Simulation summary

Crystal & Space group & Case & Method & E$_{vac}$ − E$_F$ [eV] \\
\hline
Ca$_3$MnGa$_3$Ge$_2$(10$\bar{1}$0) surface & P$\bar{6}$2m & 6.0-Å-thick slab & HISS & 3.29 \\
Mg3La3Pt2Pd & P-62m & (10-10) surface, 13.2 Å film & r2SCAN+SOC & 2.63 \\